Task: estimate the r²SCAN result for Pd3InSn2 (Cmcm).
Answer: worst-axis resistivity scaling figure of merit ρ0 × λ 14.4 ×10⁻¹⁶ Ω m²

Task: estimate the r²SCAN result for Sn₄Au₃CaBa₂ (P4̄m2).
Answer: N_5d(EF) of Ba in states/(eV·Ba atom) 0.33, N_3d(EF) of Ca in states/(eV·Ca atom) 0.35, N_5d(EF) of Au in states/(eV·Au atom) 0.11, N_5s(EF) of Sn in states/(eV·Sn atom) 0.045 and N_5p(EF) of Sn in states/(eV·Sn atom) 0.60

Q: What does r²SCAN give for GaPt₅Ni₂Y₂ (P4/mbm)?
A: The average QTAIM atomic volume of Y is 13.4 Å^3, the average QTAIM atomic volume of Ni is 11.1 Å^3, the average QTAIM atomic volume of Pt is 20.1 Å^3 and the average QTAIM atomic volume of Ga is 13.5 Å^3.

Task: estimate the r²SCAN result for Bi₂Y₂O₇ (Fd3̄m).
Answer: mean Bader effective charge QB of Y 2.29 e, mean Bader effective charge QB of Bi 2.20 e and mean Bader effective charge QB of O -1.28 e

Q: What does r²SCAN give for Mg5Ir6Sn (Cmmm)?
A: The Drude plasma energy ħΩ_p is 6.88 eV, the r.m.s. Fermi speed is 9.21 ×10⁵ m/s, the λ × ρ0 is 9.94 ×10⁻¹⁶ Ω m², the lowest plasma frequency ωp is 6.70 eV, the highest plasma frequency ωp in any direction is 6.99 eV and the resistivity × MFP along the best axis is 9.55 ×10⁻¹⁶ Ω m².

Task: estimate the r²SCAN result for MnPt3Al2 (Imma).
Answer: worst-axis resistivity scaling figure of merit ρ0 × λ 27.5 ×10⁻¹⁶ Ω m²

Q: What does r²SCAN give for Au₄ZrSc₃ (R3̄m)?
A: The per-atom electron population of the occupied Sc(3d) states is 1.8, the occupied Sc 3d band centre relative to EF is -2.49 eV, the per-atom electron population of the occupied Zr(4d) states is 3.2, the occupied Zr 4d band centre relative to EF is -2.46 eV, the per-atom electron population of the occupied Au(5d) states is 9.6 and the occupied Au 5d band centre relative to EF is -5.28 eV.

Task: estimate the r²SCAN+rVV10 shifted to the HSE06 gap result for Ga₂Te₂Se (Cc).
Answer: long-wavelength refractive index 3.05, electronic part of the relative permittivity (εel) 9.28, refractive index at a wavelength of 589 nm 3.45, long-wavelength refractive-index anisotropy 0.175, birefringence value (Δn) at λ = 589 nm 0.441 and photon energy at which the direct absorption coefficient reaches 1 μm⁻¹ 1.27 eV